| Compound | Case | Theory | Remark | Result |
|---|---|---|---|---|
| the reaction Ru(hfac)2(CO)2* → Ru(CF3C(O)CC(CF3)O)(hfac)(CO)2* + H* on Ru(0001) precovered with 23.9 B per nm² | 1.59 nm² cell, hfac: hexafluoroacetylacetonate | rev-vdW-DF2 | the barrier may be too high, as the path starts above the reactants' lowest state; the search may have missed a lower arrangement of the layer | d(C–H) at the transition state for the bond being cleaved 1.45 Å; modulus of the imaginary harmonic frequency of the transition structure on a rigid slab 1127 cm-1; net QTAIM charge on the adsorbate in the transition state -1.61 e; zero-point vibrational energy correction to the forward reaction barrier -0.18 eV |
| reaction Ir(CH2CHCH2)2* + O* → Ir(CH2CHCH2)(CH2CHCH)* + OH* on the Ir(100) surface | - | rev-vdW-DF2 | - | d(C–H) at the transition state for the bond being cleaved 1.41 Å; H-O bond length in the transition state (forming bond) 1.18 Å; modulus of the imaginary harmonic frequency of the transition structure on a rigid slab 1248 cm-1; net QTAIM charge on the adsorbate in the transition state -0.74 e; zero-point vibrational energy correction to the forward reaction barrier -0.18 eV |